{"formula": "Al2 Hf3 Nb1(10-10) slab", "sg": "P-3m1, no. 164", "case": "8.3 Å thick film", "xc": "SCAN+rVV10", "vacuum work function [eV]": 3.92}
{"formula": "Pd1 Rh3 Y4", "sg": "P4/mmm, no. 123", "case": "Pd_Rh^0 defect (site 2 of 3), 32-atom simulation cell", "xc": "PBEsol", "D(E) averaged from about 0.4 eV below to about 0.4 eV above EF [states/eV per atom]": 0.527}
{"formula": "TiV3In2C2", "sg": "P3m1", "xc": "BEEF-vdW", "D(E) averaged from about 0.4 eV below to about 0.4 eV above EF [states/eV per atom]": 0.644}
{"formula": "α-GeS", "case": "Cu_Ge defect, 1/16 substitution", "xc": "r²SCAN+rVV10", "lattice parameter a [angstrom]": 10.52, "b lattice parameter [angstrom]": 3.578, "unit-cell edge length c [angstrom]": 4.479, "average bond length at the dopant site (3 nearest neighbors) [angstrom]": 2.202, "change in cell volume per atom [%]": -0.548}
{"formula": "Ge1 Hf2 O8 Si1", "sg": "C2, no. 5", "case": "V_Hf^0 defect (site 2 of 2), 24-atom supercell, referenced to the pure elements", "xc": "r2SCAN", "defect formation enthalpy ΔHf [eV]": 19.62}
{"formula": "Nb1 Rb3 Se2 Te2", "sg": "Fmm2, no. 42", "xc": "HSE06", "lattice parameter a [angstrom]": 11.13, "b lattice parameter [angstrom]": 13.24, "unit-cell edge length c [angstrom]": 8.942, "ρ [g cm⁻³]": 3.844, "average nearest-neighbor distance [angstrom]": 2.859, "avg. NN distance (Se) [angstrom]": 2.368}
{"formula": "Ta7Nb9", "sg": "Pm-3m", "xc": "r²SCAN+SOC", "D(E) averaged from about 0.4 eV below to about 0.4 eV above EF [states/eV per atom]": 1.385}
{"formula": "CaIrO3", "sg": "Cmcm", "case": "S substituting for O (4-fold site), 1 in 18", "xc": "PBEsol", "D(E) averaged from about 0.4 eV below to about 0.4 eV above EF [states/eV per atom]": 0.525}